tantalum-doped TiO2 (anatase) with titanium vacancies (Ti sites per 12 f.u.: 4 substituted, 1 empty), space group P1, fully optimized lattice, most stable atomic arrangement found, axes referred to ideal anatase with a ≤ b | DFT (LDA) (remark: the same calculation in r2SCAN+rVV10 missed its lab check) | relative contribution of the soft mode to the lattice dielectric constant along c 0.12
SrTiO3/CaHfO3 superlattice (perovskite structure, (111) orientation), 2/2 SL, zero-stress cell, space group 146 (R3), pseudocubic frame, a ≤ b ≤ c | r2SCAN+rVV10 (remark: this method missed its lab check; the cell is polar, so this may be a frozen ferroelectric's response; omits the quantum motion that keeps real SrTiO3 non-polar) | relative contribution of the soft mode to the lattice dielectric constant along c 0.14